First-principles data

formula	symmetry	system	functional	remark	result
CrTi2CN2	Immm, No. 71	(001)-oriented surface, 13.3 Å film	optB88-vdW	-	net spin moment 0.4 μ_B/atom
In4P3As	P3m1, No. 156	(11-20)-oriented surface, 8.4 Å film	PBEsol+D3(BJ)	-	VBM depth below vacuum 5.3 eV
Pd6IrCo5	Cm, No. 8	far pair	DFT-HSE06	doubtful: the cells may be in different spin or electronic states, so their differences needn't come from the stated change	density of states N(E) averaged over approximately EF ± 0.4 eV 0.389 states/eV per atom; spin polarisation of the electronic states near the Fermi level -38.65 %; cell spin magnetic moment 27.61 μ_B; largest local spin magnetic moment μ_spin 2.438 μ_B
Ag4TeSe5	I4/m	Cl substituting for Se (next to 5 Ag and 1 Te), 1 in 15	PET-OMat-S (machine-learned potential)	-	substitution energy -1.1 eV
NiZr2Si3	Fmmm, No. 69	neutral vacancy on the Zr sublattice (next to 2 Ni and 10 Si), 24-atom cell, from the pure elements	MS-PBEl	doubtful: it includes the strain energy of another functional's geometry	E_form 3.9 eV
MgHgSe2	Pna21	(100) surface, 7.4 Å film	DFT-PBEsol	-	VBM depth below vacuum 5.8 eV
Ge3SiC4	Pm	-	r2SCAN+D3(BJ)	-	density of states N(E) averaged over approximately EF ± 0.4 eV 0.210 states/eV per atom
SmTlSe2	R-3m	-	CHGNet 0.3.0 (machine-learned potential)	-	cell volume per atom 31 Å³/atom
CuAgScY	F-43m, No. 216	-	rev-vdW-DF2	-	calculated electronic band gap 0.0 eV
Fe3Al	P63/mmc	(0001) surface, 10.3 Å film	BLYP	-	WF 4.4 eV
Al3Co2RhHf3	-	(10-10)-oriented slab, about 12 Å thick (on the ordered crystal's own axes), with Nb for the outermost Hf	DFT-r2SCAN	-	density of states N(E) averaged over approximately EF ± 0.2 eV 0.748 states/eV per atom
GaAgSr2	P4/mmm, No. 123	(110)-oriented surface, 10.8 Å film	AM05	doubtful: it includes the strain energy of another functional's geometry	surface energy per unit area 0.6 J/m²
NiPtTi6Si8	Pm, No. 6	-	optB86b-vdW	-	density of states N(E) averaged over approximately EF ± 0.4 eV 0.610 states/eV per atom
ZnMg2O3	Ama2, No. 40	(010)-oriented surface, 7.9 Å film	MS1	-	electron affinity χ 3.0 eV
TaP	I41md, No. 109	(100)-oriented surface, 6.6 Å film	DFT-r2SCAN	-	average nearest-neighbour interatomic distance 2.450 Å; distance between the top and bottom atomic planes of the slab 5.299 Å; closest atom–atom distance 2.381 Å
Au2InAlTe4	I-42m	-	DFT-PBEsol	-	VRH shear modulus G 16.37 GPa; isotropic Young's modulus in the Voigt–Reuss–Hill (VRH) scheme 44.53 GPa; c11 66.26 GPa; c12 46.56 GPa; c13 46.63 GPa; c33 65.95 GPa
NbAlLu2O7	Cm, No. 8	neutral vacancy on the Lu sublattice, 33-atom cell	DSH	doubtful	calculated largest gap near EF 4.746 eV
CdMg2Se2Te	Cmc21, No. 36	(100)-oriented surface, 6.5 Å film	PBEsol+D3	-	electron affinity χ 3.2 eV
AgRhTe4	P2/m, No. 10	-	optB86b-vdW	doubtful: it includes the strain energy of another functional's geometry	formation energy from the elements -0.2 eV per atom
In2PSb	Cm, No. 8	(010)-oriented surface, 10.9 Å film	DFT-HSE06	-	average nearest-neighbour interatomic distance 2.611 Å; distance between the top and bottom atomic planes of the slab 9.609 Å; closest atom–atom distance 2.507 Å
Y6S3Te5Se	Cm, No. 8	-	MACE-MPA-0+D3(BJ) (machine-learned potential)	-	cell volume per atom 29 Å³/atom
SnCuLa3S7	P63, No. 173	S-site Cl (site 3 of 3), 1 in 28	DFT-HSE06	-	calculated largest gap near EF 2.220 eV; calculated electronic gap between occupied and empty levels 0.000 eV
SnTi2Hf2S10	-	atomically thin sheet	DFT-r2SCAN	-	VBM depth below vacuum 6.6 eV
NiCo2Hf3Si3	P3m1, No. 156	(11-20)-oriented surface, 3.9 Å film	BEEF-vdW	-	calculated electronic band gap 0.0 eV